Computed values

amorphous InGaZnO$_{4}$ cooled from the melt at 270 K/ps, O atom (bonded to 1 Ga and 2 Zn; 3.01 Å from the defect) at an O vacancy (charge +2; the missing O was bonded to 1 Ga and 2 Zn; nearest metals Zn at 2.2 Å, Zn at 2.4 Å, Ga at 2.5 Å, Ga at 2.7 Å and Ga at 2.7 Å) by r²SCAN (remark: not checked against measurements; a learned potential made the glass; includes a lasting rearrangement of the glass; without the cell's charged background, about 0.2 eV higher per unit of positive charge; with the core hole its sign may differ) → initial-state O 1s core-level binding energy shift relative to the O average in the defect-free film -0.28 eV, initial-state O 1s core-level shift (CLS) from the same atom's binding energy in the pristine structure 0.45 eV
amorphous SiO$_{2}$ film surface with an areal OH density of 4.1/nm², RuO4 adsorbed on a full inhibitor layer of HCOOH (bound by HCOOH + OH* → CHO2* + H2O; 4.1 per nm²), A = 1.45 nm² per cell by optB88-vdW//r²SCAN+rVV10 (remark: not checked against measurements; one patch of a glass that a learned potential made; the slab has a lower form) → ΔE$_{ads}$ for the molecularly adsorbed state (negative = stable) -0.75 eV